Relaxed structures from a DFT study of Si on C's site near the interface of SiO2 on 4H-SiC(1-100)

They can include metastable forms and reference structures, such as a clean host or a free molecule. Learned potentials proposed many of the starting structures, and made any amorphous part.

A periodic cell (C79H4O69Si113, charge +2), relaxed in r2SCAN:
265
Lattice="12.3112 0 0 0 10.0772 0 -0.1149 0.7693 25.09" pbc="T T T"
C 4.631 7.199 0.147
Si 7.653 5.183 0.156
Si 4.561 5.287 0.153
C 7.787 7.085 0.186
C 1.521 7.188 0.228
H 3.058 10.039 0.175
Si 10.785 5.156 0.309
Si 1.513 5.301 0.295
C 10.771 7.045 0.344
C 6.11 4.589 1.038
Si 6.192 7.789 1.031
Si 0.005 2.66 1.127
Si 6.15 2.705 1.089
Si 3.07 2.796 1.112
C 9.192 4.554 1.097
Si 3.083 7.768 1.113
C 6.195 9.671 1.145
Si 9.233 2.711 1.17
C 0.02 4.541 1.16
C 3.065 4.68 1.18
Si -0.005 7.768 1.153
Si 9.243 7.77 1.171
C 3.071 9.64 1.2
C 12.265 9.646 1.182
C 9.227 9.664 1.155
Si 1.522 0.179 2.04
Si 4.625 0.201 2.017
C 1.563 2.084 2.035
C 4.604 2.107 1.982
C 7.694 2.097 2.01
Si 7.701 0.2 2.059
Si 10.75 0.191 2.075
C 10.779 2.09 2.057
Si 6.169 5.259 2.84
C 6.186 7.138 2.837
Si 9.213 5.233 2.878
Si 12.275 5.227 2.914
Si 3.078 5.262 2.926
C 3.068 7.139 2.912
C 9.232 7.123 2.928
C 12.286 7.104 2.919
Si 1.351 2.798 3.73
Si 4.798 2.814 3.703
Si 7.76 2.722 3.755
Si 10.749 2.719 3.811
C 1.516 4.631 3.835
C 7.689 4.611 3.774
C 10.747 4.602 3.808
C 4.647 4.663 3.777
Si 1.507 7.708 3.807
Si 4.63 7.715 3.775
Si 10.758 7.743 3.822
Si 7.694 7.757 3.788
C 1.489 9.586 3.814
C 4.628 9.607 3.805
C 7.698 9.638 3.828
C 10.753 9.63 3.842
C 6.267 2.091 4.609
Si 6.158 0.185 4.693
Si 9.224 0.188 4.725
Si 12.286 0.175 4.72
C 9.249 2.087 4.711
C 12.277 2.083 4.726
Si 3.046 10.012 4.744
Si 3.138 2.145 5.042
Si 1.445 5.224 5.622
Si 4.582 5.181 5.587
Si 10.725 5.245 5.59
Si 7.694 5.266 5.552
C 1.482 7.083 5.603
C 4.575 7.074 5.587
C 7.684 7.138 5.568
C 10.745 7.134 5.604
Si 6.303 2.806 6.326
C 6.161 4.651 6.443
Si 9.235 2.715 6.486
Si 12.237 2.737 6.497
C 9.203 4.604 6.48
C 12.234 4.605 6.51
Si 3.018 7.623 6.512
Si 6.138 7.705 6.466
Si 9.208 7.759 6.49
Si 12.272 7.75 6.511
C 2.99 9.451 6.519
C 6.137 9.596 6.468
C 9.213 9.645 6.503
C -0.027 9.654 6.506
C 2.947 4.51 6.564
C 2.695 2.969 6.695
Si 4.335 2.128 7.113
C 7.685 2.081 7.351
C 10.752 2.09 7.417
C 1.529 2.197 7.36
Si 4.543 10.003 7.367
Si 1.521 10.268 7.381
Si 7.664 10.257 7.374
Si 10.744 10.27 7.41
Si 6.126 5.231 8.241
Si 9.196 5.237 8.269
Si 12.233 5.238 8.305
C 3.038 7.079 8.31
C 6.131 7.112 8.253
C 9.197 7.129 8.268
C 12.258 7.129 8.297
Si 3.003 5.22 8.351
Si 7.656 2.714 9.127
C 7.642 4.595 9.107
C 7.664 9.638 9.149
Si 1.439 2.727 9.196
Si 10.729 2.722 9.211
C 1.45 4.596 9.199
C 4.59 4.633 9.202
C 10.705 4.612 9.226
Si 1.491 7.749 9.178
Si 4.607 7.686 9.187
Si 7.664 7.749 9.164
Si 10.712 7.755 9.201
C 4.575 9.56 9.168
C 10.742 9.643 9.187
C 1.487 9.651 9.166
Si 4.554 2.8 9.307
C 3.009 2.046 9.961
C 6.096 2.059 9.966
C 9.174 2.081 10.034
Si 3.042 10.213 10.045
Si 6.112 10.242 10.012
C -0.047 2.1 10.14
Si -0.045 10.274 10.113
Si 9.201 10.274 10.065
Si 7.631 5.238 10.863
C 7.663 7.136 10.946
Si 1.451 5.251 10.969
Si 10.698 5.265 11.044
C 1.497 7.14 10.957
C 4.647 7.111 10.973
C 10.694 7.156 11.006
Si 4.631 5.24 11.054
Si 2.998 2.708 11.681
Si 6.048 2.677 11.76
Si 9.193 2.687 11.813
C 3.009 4.593 11.778
C 9.102 4.562 11.791
Si 3.086 7.704 11.813
Si -0.055 7.773 11.839
C 3.054 9.573 11.822
C 6.12 9.677 11.78
C 6.192 4.546 11.875
Si 6.164 7.803 11.861
Si 9.159 7.818 11.896
C -0.039 9.633 11.902
C 9.204 9.695 11.85
Si -0.045 2.763 11.975
C 12.239 4.657 11.961
C 4.493 2.09 12.618
C 7.593 2.109 12.649
C 1.578 2.047 12.699
C 10.705 2.088 12.745
Si 1.544 10.217 12.73
Si 4.576 10.273 12.685
Si 7.636 10.32 12.697
Si 10.741 10.29 12.823
O 8.683 4.94 13.162
O 3.257 6.93 13.26
O 12.215 7.113 13.335
Si 2.963 5.342 13.501
O 6.371 7.489 13.479
O 8.956 7.557 13.52
Si 7.145 4.449 13.555
Si 0.046 5.518 13.657
H 10.627 2.479 13.77
O 7.284 2.827 13.892
O 2.108 2.526 13.985
H 4.616 9.813 14.086
Si 3.755 2.775 14.174
O 1.532 5.248 14.223
O 1.715 9.699 14.246
O 7.594 9.712 14.206
O 3.987 4.404 14.349
Si 7.643 8.082 14.367
O 10.808 9.812 14.381
O 11.342 5.095 14.826
O 6.618 5.116 14.882
O 4.215 2.068 15.517
Si 1.75 8.983 15.702
O 2.786 7.727 15.763
Si 11.173 9.396 15.92
O 7.633 7.798 15.95
O 0.223 8.506 15.978
Si 11.323 4.683 16.398
Si 6.107 5.156 16.421
O 11.004 3.096 16.465
O 5.075 6.404 16.479
O 9.938 8.651 16.609
O 11.495 0.611 16.81
O 2.273 10.09 16.773
Si 3.983 7.518 16.857
Si 4.201 2.829 16.957
O 5.491 3.775 16.991
O 2.957 3.852 17.092
O 0.455 4.927 17.128
O 10.134 5.468 17.133
O 4.616 9.02 17.114
O 7.441 5.254 17.27
Si 8.491 8.341 17.263
Si 11.69 2.032 17.478
O 0.933 2.416 17.698
Si 1.53 3.919 17.833
Si 3.579 10.139 17.751
O 4.165 1.562 17.966
Si 8.801 5.532 18.047
O 7.763 9.638 17.96
O 3.249 7.087 18.239
O 8.654 7.141 18.374
O 11.038 2.153 18.943
O 8.898 4.363 19.182
O 3.174 9.579 19.217
O 1.801 4.322 19.371
Si 8.025 10.203 19.494
Si 3.334 8 19.578
O 9.603 9.786 19.595
O 7.898 1.78 19.787
O 4.82 7.767 20.162
Si 8.571 3.232 20.331
O 11.697 8.138 20.346
Si 11.29 2.15 20.543
O 2.093 7.58 20.497
O 7.027 9.311 20.471
Si 10.682 9.367 20.719
Si 1.208 4.323 20.871
O 0.212 3.063 21.04
O 11.552 10.702 21.038
O 9.912 2.769 21.123
O 0.389 5.717 21.08
Si 0.61 7.323 21.071
Si 6.13 8.059 21.054
O 6.957 6.667 21.219
O 7.791 4.159 21.456
O 2.455 4.131 21.935
O 9.674 8.984 21.922
Si 7.814 5.638 22.143
O 9.253 6.419 22.358
O 5.533 8.325 22.536
O 0.619 7.888 22.58
Si 9.385 7.898 23.042
O 2.963 8.948 23.097
Si 2.767 4.499 23.47
Si 1.432 8.786 23.618
Si 4.501 8.925 23.59
O 4.116 5.412 23.749
O 7.313 5.476 23.699
O 0.817 10.308 23.681
O 4.982 10.494 23.728
O 7.675 0.91 23.845
O 10.536 0.867 23.871
O 1.485 5.414 23.901
O 8.017 8.263 23.893
H 10.75 5.492 23.997
O 10.663 8.14 24.023
Si 12.022 1.037 24.54
Si 6.194 1.123 24.524
Si 9.107 1.212 24.564
O 2.883 3.26 24.57
O 5.986 2.737 24.711
O -0.046 2.658 24.756
O 9.147 2.837 24.767

A periodic cell (C79H4O69Si113, charge +3, net moment 1 μB), relaxed in r2SCAN:
265
Lattice="12.3112 0 0 0 10.0772 0 -0.1149 0.7693 25.09" pbc="T T T"
Si 7.624 5.141 0.144
Si 4.535 5.279 0.148
C 7.807 7.053 0.137
C 4.63 7.194 0.139
C 1.494 7.189 0.221
H 3.052 10.037 0.161
Si 10.748 5.116 0.302
Si 1.49 5.297 0.287
C 10.736 7.015 0.309
C 6.083 4.583 1.042
Si 6.099 2.698 1.121
Si 12.296 2.659 1.123
Si 3.035 2.793 1.098
C 9.158 4.542 1.107
C 12.303 4.548 1.15
Si 3.065 7.773 1.117
Si 6.16 7.792 1.065
C 6.18 9.663 1.148
Si 9.194 2.698 1.201
C 3.043 4.685 1.173
Si 9.22 7.803 1.208
Si 12.296 7.787 1.168
C 3.054 9.639 1.186
C 9.203 9.668 1.159
C 12.237 9.652 1.169
Si 1.504 0.204 2.02
Si 4.599 0.213 2.013
C 1.528 2.096 2.002
C 4.559 2.109 2.002
Si 7.671 0.201 2.078
Si 10.735 0.201 2.081
C 7.642 2.091 2.052
C 10.75 2.092 2.055
C 6.16 7.126 2.85
Si 6.118 5.224 2.858
Si 9.192 5.22 2.886
Si 12.28 5.213 2.918
Si 3.049 5.26 2.93
C 3.06 7.149 2.91
C 9.215 7.118 2.923
C 12.281 7.113 2.916
Si 1.486 2.72 3.77
Si 4.572 2.724 3.786
Si 7.689 2.721 3.797
Si 10.747 2.717 3.813
C 1.507 4.607 3.821
C 4.592 4.607 3.798
C 7.657 4.604 3.787
C 10.731 4.604 3.802
Si 10.756 7.748 3.829
Si 1.511 7.762 3.802
Si 4.606 7.761 3.779
Si 7.674 7.753 3.803
C 1.499 9.647 3.804
C 7.681 9.636 3.836
C 10.741 9.632 3.841
C 4.603 9.654 3.803
Si 3.043 0.175 4.694
Si 6.135 0.176 4.71
Si 9.214 0.19 4.731
Si 12.282 0.193 4.716
C 3.023 2.084 4.665
C 6.131 2.083 4.678
C 9.212 2.09 4.714
C 12.279 2.092 4.702
Si 4.593 5.239 5.565
Si 10.742 5.241 5.585
Si 1.468 5.266 5.584
Si 7.707 5.266 5.559
C 1.485 7.131 5.58
C 4.605 7.123 5.567
C 7.704 7.128 5.569
C 10.75 7.127 5.598
Si 2.796 2.833 6.365
Si 6.388 2.839 6.37
Si 9.261 2.719 6.489
Si 12.235 2.72 6.478
C 9.218 4.605 6.482
C 12.263 4.606 6.494
C 3.018 4.67 6.477
C 6.163 4.666 6.454
Si 3.034 7.699 6.467
Si 6.165 7.702 6.463
Si 9.224 7.756 6.492
Si 12.275 7.755 6.5
C 3.012 9.565 6.459
C 6.178 9.568 6.465
C 9.225 9.641 6.503
C 12.279 9.639 6.494
Si 4.584 2.048 7.336
C 1.432 2.082 7.369
C 7.738 2.081 7.373
C 10.754 2.092 7.412
Si 4.593 9.961 7.369
Si 1.501 10.253 7.377
Si 7.688 10.254 7.378
Si 10.756 10.271 7.407
Si 3.035 5.242 8.296
Si 6.154 5.247 8.254
Si 9.223 5.242 8.271
Si 12.261 5.239 8.287
C -0.032 7.131 8.287
C 3.063 7.119 8.276
C 6.157 7.12 8.254
C 9.218 7.133 8.269
Si 1.469 2.716 9.145
Si 7.703 2.723 9.148
C 7.67 4.6 9.116
Si 10.761 2.725 9.204
C 1.49 4.596 9.162
C 10.734 4.615 9.22
C 4.615 4.679 9.218
Si 4.628 7.684 9.189
Si 1.515 7.75 9.166
Si 7.688 7.756 9.167
Si 10.738 7.758 9.196
C 4.605 9.548 9.184
C 1.509 9.643 9.163
C 7.689 9.646 9.156
C 10.764 9.647 9.185
Si 4.618 2.866 9.408
C 3.042 2.047 9.944
C 6.154 2.067 10.013
C 9.213 2.086 10.048
Si 3.066 10.207 10.035
Si 6.14 10.244 10.025
C -0.011 2.105 10.13
Si -0.019 10.277 10.107
Si 9.23 10.278 10.071
Si 1.482 5.248 10.942
Si 7.659 5.247 10.872
C 1.525 7.136 10.943
C 7.687 7.142 10.948
Si 10.728 5.269 11.037
C 4.672 7.123 10.981
C 10.719 7.159 11.001
Si 4.657 5.264 11.071
Si 3.029 2.72 11.678
Si 6.082 2.691 11.801
Si 9.233 2.697 11.82
C 3.034 4.598 11.775
C 9.13 4.57 11.8
Si 3.105 7.707 11.811
Si -0.027 7.771 11.83
C 3.078 9.579 11.817
C 6.148 9.683 11.793
C 6.221 4.558 11.893
C -0.041 4.659 11.943
Si 6.19 7.808 11.867
Si 9.186 7.821 11.898
C -0.014 9.633 11.897
C 9.231 9.699 11.855
Si -0.019 2.769 11.951
C 4.518 2.093 12.626
C 1.595 2.045 12.69
C 7.638 2.11 12.683
C 10.741 2.09 12.746
Si 1.567 10.212 12.726
Si 4.597 10.273 12.689
Si 7.668 10.315 12.714
Si 10.771 10.291 12.824
O 8.717 4.936 13.176
O 3.271 6.935 13.259
O 12.242 7.111 13.325
Si 2.978 5.348 13.503
O 6.396 7.479 13.481
O 8.981 7.552 13.519
Si 7.174 4.469 13.572
Si 0.067 5.514 13.646
H 10.677 2.482 13.772
O 7.309 2.831 13.901
O 2.123 2.539 13.956
H 4.632 9.815 14.091
Si 3.77 2.778 14.18
O 1.549 5.243 14.222
O 1.735 9.706 14.243
O 7.62 9.701 14.218
O 4.005 4.405 14.345
Si 7.668 8.069 14.372
O 10.825 9.819 14.38
O 11.352 5.08 14.799
O 6.647 5.111 14.908
O 4.203 2.064 15.523
Si 1.757 8.984 15.7
O 2.79 7.728 15.762
Si 11.183 9.394 15.919
O 7.649 7.773 15.952
O 0.23 8.502 15.966
O 11.007 3.08 16.444
Si 11.313 4.67 16.373
Si 6.098 5.157 16.439
O 5.062 6.401 16.477
O 9.945 8.649 16.599
O 11.506 0.599 16.821
O 2.27 10.092 16.773
Si 3.976 7.518 16.866
Si 4.188 2.828 16.965
O 5.481 3.769 16.987
O 2.945 3.855 17.089
O 0.436 4.926 17.116
O 10.101 5.443 17.084
O 4.609 9.018 17.132
O 7.405 5.269 17.324
Si 8.505 8.329 17.261
Si 11.687 2.029 17.474
O 0.927 2.42 17.705
Si 1.516 3.926 17.827
Si 3.569 10.139 17.76
O 7.759 9.621 17.948
O 4.153 1.563 17.974
Si 8.8 5.526 18.043
O 3.233 7.087 18.245
O 8.686 7.136 18.377
O 11.022 2.156 18.935
O 8.913 4.357 19.178
O 3.153 9.579 19.224
O 1.78 4.343 19.363
Si 8.013 10.197 19.476
Si 3.312 8.001 19.583
O 9.591 9.786 19.587
O 7.886 1.772 19.765
O 4.796 7.769 20.176
Si 8.562 3.218 20.311
O 11.686 8.137 20.332
Si 11.277 2.153 20.534
O 2.079 7.583 20.518
O 7.022 9.304 20.463
Si 10.68 9.371 20.696
Si 1.19 4.329 20.862
O 0.195 3.068 21.032
Si 6.114 8.062 21.047
O 11.543 10.703 21.032
O 9.893 2.756 21.12
O 0.367 5.72 21.087
Si 0.591 7.324 21.072
O 6.938 6.666 21.221
O 7.763 4.14 21.431
O 2.44 4.138 21.922
O 9.677 8.973 21.911
Si 7.779 5.609 22.12
O 9.229 6.391 22.34
O 5.543 8.341 22.541
O 0.567 7.899 22.587
Si 9.36 7.868 22.987
O 2.946 8.934 23.095
Si 2.751 4.504 23.455
Si 1.411 8.793 23.61
Si 4.487 8.928 23.581
O 4.101 5.419 23.739
O 7.296 5.454 23.685
O 0.789 10.312 23.675
O 4.951 10.499 23.735
O 7.644 0.893 23.844
O 10.499 0.868 23.868
O 1.469 5.422 23.889
O 8.021 8.256 23.907
H 10.697 5.474 23.982
O 10.583 8.155 24.052
Si 11.992 1.05 24.526
Si 6.167 1.124 24.527
Si 9.073 1.214 24.561
O 2.87 3.265 24.552
O -0.096 2.669 24.739
O 5.962 2.731 24.739
O 9.079 2.833 24.793

A periodic cell (C79H4O69Si113, charge +3, net moment 1 μB), relaxed in r2SCAN:
265
Lattice="12.3112 0 0 0 10.0772 0 -0.1149 0.7693 25.09" pbc="T T T"
Si 7.652 5.15 0.136
Si 4.56 5.28 0.147
C 7.828 7.061 0.135
C 4.65 7.196 0.142
C 1.517 7.189 0.224
H 3.064 10.041 0.172
Si 10.778 5.123 0.293
Si 1.515 5.298 0.29
C 10.761 7.021 0.304
C 6.112 4.588 1.033
Si 0.008 2.659 1.126
Si 6.149 2.701 1.09
Si 3.069 2.796 1.108
C 9.19 4.549 1.094
Si 3.086 7.772 1.12
Si 6.186 7.802 1.059
C 6.204 9.672 1.143
Si 9.232 2.702 1.175
C 0.017 4.546 1.154
C 3.067 4.682 1.177
Si 0.004 7.788 1.165
Si 9.244 7.806 1.204
C 3.075 9.642 1.197
C 9.232 9.671 1.152
C 12.264 9.654 1.177
Si 1.527 0.186 2.042
Si 4.624 0.204 2.022
C 1.562 2.089 2.03
C 4.606 2.107 1.981
C 7.693 2.097 2.015
Si 7.7 0.208 2.069
Si 10.757 0.202 2.084
C 10.78 2.095 2.057
Si 6.169 5.257 2.841
C 6.193 7.139 2.838
Si 9.213 5.23 2.878
Si 12.274 5.229 2.913
Si 3.076 5.262 2.926
C 3.07 7.141 2.91
C 9.232 7.126 2.92
C 12.279 7.109 2.911
Si 1.358 2.799 3.736
Si 4.797 2.813 3.709
Si 7.761 2.724 3.764
Si 10.75 2.722 3.817
C 1.511 4.638 3.828
C 7.69 4.614 3.772
C 10.745 4.608 3.805
C 4.649 4.665 3.775
Si 1.508 7.714 3.81
Si 4.628 7.719 3.783
Si 7.692 7.764 3.803
Si 10.762 7.753 3.833
C 1.491 9.591 3.812
C 4.633 9.608 3.803
C 7.701 9.641 3.83
C 10.755 9.635 3.843
C 6.267 2.094 4.614
Si -0.021 0.182 4.725
Si 6.158 0.19 4.7
Si 9.227 0.195 4.733
C 9.25 2.091 4.712
C 12.273 2.089 4.723
Si 3.05 10.017 4.747
Si 3.132 2.149 5.036
Si 1.446 5.226 5.621
Si 4.583 5.182 5.589
Si 10.726 5.248 5.593
Si 7.696 5.268 5.557
C 1.482 7.087 5.599
C 4.577 7.076 5.586
C 7.687 7.141 5.57
C 10.745 7.137 5.603
Si 6.307 2.81 6.335
C 6.163 4.655 6.443
Si 9.238 2.719 6.492
Si 12.239 2.74 6.5
C 9.205 4.608 6.48
C 12.235 4.609 6.508
Si 3.019 7.626 6.514
Si 6.138 7.708 6.471
Si 9.21 7.764 6.497
Si 12.274 7.754 6.515
C 2.993 9.454 6.519
C 6.139 9.6 6.469
C 9.215 9.648 6.504
C -0.024 9.658 6.506
C 2.949 4.513 6.56
C 2.708 2.972 6.71
Si 4.333 2.129 7.117
C 7.688 2.084 7.354
C 10.755 2.093 7.418
C 1.532 2.2 7.356
Si 4.544 10.004 7.373
Si 1.524 10.271 7.385
Si 7.666 10.26 7.38
Si 10.747 10.274 7.416
Si 6.13 5.234 8.244
Si 9.198 5.24 8.273
Si 12.234 5.241 8.308
C 3.039 7.081 8.308
C 6.133 7.115 8.253
C 9.2 7.132 8.269
C 12.26 7.132 8.296
Si 3.004 5.223 8.353
Si 7.661 2.717 9.132
C 7.645 4.597 9.108
Si 1.44 2.73 9.199
Si 10.731 2.725 9.215
C 1.452 4.598 9.197
C 4.591 4.634 9.198
C 10.707 4.614 9.227
Si 4.608 7.687 9.189
Si 1.492 7.751 9.181
Si 7.666 7.752 9.167
Si 10.715 7.758 9.205
C 4.577 9.561 9.171
C 7.667 9.64 9.151
C 10.744 9.646 9.188
C 1.489 9.653 9.167
Si 4.559 2.807 9.329
C 3.011 2.046 9.958
C 6.1 2.059 9.967
C 9.177 2.084 10.037
Si 3.043 10.212 10.049
Si 6.115 10.241 10.017
C -0.045 2.102 10.14
Si -0.043 10.276 10.117
Si 9.203 10.277 10.07
Si 7.633 5.241 10.867
C 7.665 7.137 10.946
Si 1.452 5.253 10.97
Si 10.7 5.267 11.047
C 1.499 7.141 10.956
C 4.649 7.112 10.972
C 10.696 7.157 11.006
Si 4.633 5.243 11.061
Si 2.999 2.711 11.685
Si 6.049 2.679 11.768
Si 9.196 2.689 11.818
C 3.01 4.595 11.778
C 9.103 4.564 11.795
Si 3.087 7.705 11.816
Si -0.053 7.774 11.841
C 3.056 9.574 11.823
C 6.122 9.678 11.783
C 6.194 4.548 11.877
Si 6.166 7.804 11.862
Si 9.161 7.82 11.897
C -0.037 9.635 11.903
C 9.206 9.696 11.852
Si -0.043 2.765 11.977
C 12.241 4.658 11.96
C 4.494 2.09 12.62
C 1.578 2.046 12.699
C 7.596 2.108 12.653
C 10.708 2.089 12.746
Si 1.545 10.216 12.735
Si 4.577 10.273 12.689
Si 7.638 10.318 12.702
Si 10.743 10.291 12.827
O 8.683 4.939 13.166
O 3.26 6.93 13.261
O 12.217 7.114 13.335
Si 2.965 5.343 13.506
O 6.372 7.484 13.477
O 8.959 7.554 13.518
Si 7.145 4.452 13.562
Si 0.047 5.519 13.658
H 10.632 2.481 13.772
O 7.282 2.827 13.892
O 2.108 2.53 13.981
H 4.618 9.812 14.09
Si 3.755 2.774 14.18
O 1.533 5.248 14.224
O 1.718 9.697 14.248
O 7.595 9.706 14.208
O 3.989 4.403 14.35
Si 7.644 8.075 14.366
O 10.808 9.814 14.383
O 11.338 5.09 14.818
O 6.618 5.115 14.889
O 4.209 2.063 15.52
Si 1.748 8.979 15.705
O 2.782 7.722 15.769
O 7.633 7.784 15.948
Si 11.172 9.393 15.92
O 0.22 8.501 15.975
Si 11.319 4.677 16.389
Si 6.099 5.151 16.427
O 11.004 3.089 16.456
O 5.066 6.398 16.488
O 9.936 8.647 16.607
O 11.496 0.603 16.819
O 2.267 10.086 16.777
Si 3.975 7.513 16.867
Si 4.196 2.824 16.962
O 5.486 3.768 16.993
O 2.952 3.849 17.093
O 0.448 4.925 17.123
O 10.125 5.458 17.12
O 4.608 9.013 17.129
O 7.428 5.252 17.284
Si 8.491 8.33 17.256
Si 11.687 2.029 17.474
O 0.928 2.416 17.708
Si 1.524 3.92 17.829
Si 3.571 10.137 17.757
O 4.158 1.558 17.971
Si 8.798 5.527 18.041
O 7.756 9.626 17.951
O 3.237 7.084 18.251
O 8.658 7.136 18.375
O 11.025 2.155 18.938
O 8.901 4.361 19.182
O 3.162 9.579 19.226
O 1.79 4.334 19.368
Si 8.02 10.197 19.475
Si 3.322 8.002 19.584
O 9.599 9.783 19.584
O 7.893 1.77 19.77
O 4.807 7.769 20.179
Si 8.567 3.217 20.311
O 11.698 8.135 20.338
Si 11.284 2.154 20.534
O 2.094 7.585 20.526
O 7.033 9.304 20.468
Si 10.69 9.371 20.692
Si 1.201 4.324 20.866
O 0.201 3.067 21.04
Si 6.128 8.059 21.043
O 11.552 10.704 21.031
O 9.9 2.758 21.121
O 0.383 5.718 21.095
Si 0.605 7.323 21.075
O 6.956 6.665 21.214
O 7.772 4.136 21.44
O 2.449 4.128 21.93
O 9.688 8.976 21.909
Si 7.795 5.609 22.116
O 9.246 6.391 22.34
O 5.564 8.329 22.544
O 0.584 7.898 22.592
Si 9.376 7.87 22.982
O 2.969 8.929 23.095
Si 2.766 4.497 23.46
Si 1.435 8.789 23.609
Si 4.511 8.924 23.579
O 4.117 5.412 23.744
O 7.312 5.46 23.681
O 0.825 10.312 23.682
O 4.98 10.495 23.729
O 7.678 0.897 23.843
O 10.54 0.863 23.868
O 1.488 5.419 23.896
O 8.039 8.263 23.904
H 10.742 5.48 23.974
O 10.6 8.159 24.046
Si 12.027 1.046 24.531
Si 6.196 1.124 24.517
Si 9.111 1.216 24.552
O 2.884 3.263 24.567
O -0.051 2.665 24.75
O 5.995 2.736 24.71
O 9.143 2.838 24.767
